## C₁₆H₄I₄P₄ (P1̄), under 1.5 GPa
HSE06+D3(BJ) results
theoretical direct band gap: 1.764 eV

## TiNBr (R-3m), +1.5% biaxial strain in the (0001) plane, other dimensions held
GW (G0W0@HSE06) results
theoretical direct band gap: 2.653 eV

## WMoSeTe3 (P3m1)
HSE12s results
theoretical direct band gap: 0.579 eV

## Pb5Se4Te (R3m)
AM05 results
theoretical direct band gap: 1.240 eV